- gas-phase dissociation CF3CH2CHF2⁻ (rearranged) → CHF2CHCF3 + H⁻, parent molecule: 1,1,1,3,3-pentafluoropropane: ωB97M-V//ωB97X-D3(BJ) (remark: not checked against measurements; the ion is at best metastable) dissociation energy at 0 K 3.26 eV
- gas-phase dissociation InCl(NMe3)⁻ → In(NMe3) + Cl⁻: ωB97M-V//ωB97X-D3(BJ) (remark: not checked against measurements) dissociation energy at 0 K 1.18 eV